First-principles data

With optB88-vdW//r2SCAN+rVV10, we obtain for the reaction MoO2Cl2 → MoO2Cl2* (between the inhibitors) at a full inhibitor layer of butylamine (bound by BuNH2 → C4H10N* + ½ H2; 5.9 per nm²), less one molecule per cell, on clean Mo(110) surface (surface cell area 1.54 nm²) (remark: not checked against measurements; the inhibitors move aside, over an unknown barrier) a ΔE_rxn (separated reactants → adsorbed products) of -3.52 eV. Calculations on the reaction cyclo[C(CCH3)CHCH(O)CHCH]* + O* → cyclo[C(CCH2)CHCH(O)CHCH]* + OH* on Ru(10-11) with optB88-vdW//rev-vdW-DF2 (remark: not checked against measurements) yield a ΔE of reaction with adsorbates at infinite separation of 0.32 eV.